Simulation summary

Within PBEsol, Ag substituting for Cu in H2CuSe2O6 in P21/c (1 in 4) (remark: not the ground state; doubtful: the cells may be in different spin or electronic states, so their differences needn't come from the stated change) is found to have a calculated width of the largest electronic gap close to EF of 2.090 eV and a calculated E_LUMO − E_HOMO of 0.296 eV.